Computed values

- Ru2Al3 [I4/mmm], Ir migration by the vacancy mechanism, on Ru's site, paired with a vacancy of Ru: PBEsol on r²SCAN geometries (remark: not checked against measurements) solute–vacancy binding energy (positive = attractive) 0.07 eV
- Pd2Si [P-62m], Ca migration by the vacancy mechanism, on Pd's site, paired with a vacancy of Pd: optB86b-vdW on r²SCAN geometries (remark: not checked against measurements; the host rearranges differently round the pair and the lone vacancy) solute–vacancy binding energy (positive = attractive) 0.14 eV
- hexagonal NbSi2 [#180], vacancy-assisted vanadium migration, occupying the Nb lattice site, associated with a missing Nb atom: PBEsol on r²SCAN geometries (remark: not checked against measurements) solute–vacancy binding energy (positive = attractive) 0.10 eV
- cubic RuTi [#221], vacancy-assisted Mg migration, occupying the Ru lattice site, associated with a missing Ru atom: PBEsol on r²SCAN geometries (remark: not checked against measurements) solute–vacancy binding energy (positive = attractive) 0.07 eV